| Crystal | Symmetry | Case | Method | Volume [Å³ per atom] |
|---|---|---|---|---|
| Fe4Pd3Ni | I4/mmm | +1.6% biaxial strain in the (001) plane | GGA-PBEsol | 12.8 |